Computed values

Carbon incorporated on the oxygen sublattice (CO) (site 8 of 9) in Magnéli phase Ti₅O₉ (1/18 substitution) was studied in r²SCAN, where its DOS within ~0.4 eV of EF equals 0.406 states/eV per atom, its spin polarisation of the electronic states near the Fermi level equals 44.82 %, its net magnetic moment of the simulation cell (spin only) equals 1.99 Bohr magnetons and its largest local spin magnetic moment μ_spin equals 0.254 Bohr magnetons.
a BiLaO₃(100) slab (Pnma) (film thickness 6.5 Å) was studied in r²SCAN, where its ionisation energy equals 5.57 eV.
CrMo₂WN₄ (P3m1) was studied in PBEsol+DMFT, where its largest persistent d-electron local moment in the paramagnet equals 0.811 Bohr magnetons and its largest instantaneous d-shell moment m_inst equals 2.077 Bohr magnetons.
Within GGA-PBEsol, a CuAg₄(110) slab (P4/mmm) (film thickness 4.0 Å) (remark: doubtful) is found to have a DOS within ~0.2 eV of EF of 0.440 states/eV per atom.
a beta-PbO₂(100) slab (film thickness 12.5 Å) was studied in GGA-PBEsol, where its γ_surf equals 0.83 J/m².
Within r²SCAN, the neutral oxygen vacancy (VO) in RuKTeO₆ (P312) (27 atoms per supercell) (remark: not the ground state) is found to have a net magnetic moment of the simulation cell (spin only) of 7 Bohr magnetons and a largest local spin magnetic moment μ_spin of 1.670 Bohr magnetons.
Within N12, a Sn₂InPd₈(001) slab (Immm) (film thickness 18.2 Å) is found to have a work function of 4.41 eV.
Within r²SCAN, a Ni₂Mn₃(001) slab (P4/mmm) (film thickness 7.6 Å) is found to have a magnetization M of 2.59 μB/atom.
Within Stillinger-Weber (force field), Zn2Hg3Se2Te3 (Cm) is found to have a cell volume per atom of 29.1 Å^3/atom.
Within SG4, a PtGeSb(010) slab (P2₁/c) (film thickness 6.4 Å) is found to have a work function of 4.29 eV.
Within r²SCAN, a neutral Y-on-Sn antisite (12-fold site) in Y2Sn3Sb (I41/amd) (24-atom cell, from the pure elements) is found to have a defect formation enthalpy ΔHf of 1.06 eV.
Within GGA-PBEsol, HgAg₂GeTe₃S (P1) is found to have a cell volume per atom of 28.8 Å^3/atom.
V₂Ta₂CN₃ (P3m1) was studied in HSE, where its DOS within ~0.4 eV of EF equals 0.419 states/eV per atom.
Within GGA-PBEsol, the neutral platinum vacancy (VPt) (next to 8 Pt and 4 W) in NiPt₆W (P4/mmm) (32 atoms per supercell) (remark: doubtful) is found to have a net magnetic moment of the simulation cell (spin only) of 1.359 Bohr magnetons.
Within DFT-LDA, Nb substituting for Hf in Hf4AlP (I422) (1 in 16) is found to have a DOS within ~0.4 eV of EF of 0.498 states/eV per atom.
a SrSiO₃(010) slab (Pna2₁) (film thickness 22.5 Å) was studied in DFT-LDA, where its ionisation energy equals 5.39 eV.